{"formula": "monoclinic La4In2S", "sg": "No. 12", "xc": "r2SCAN", "field gradient Vzz (In) [×10²¹ V/m²]": -3.63, "field gradient's asymmetry (In)": 0.22, "quadrupole coupling size (In) [MHz]": 67.7, "highest NQR line (In) [MHz]": 11.2, "field gradient Vzz (S) [×10²¹ V/m²]": -0.53, "field gradient's asymmetry (S)": 0.22}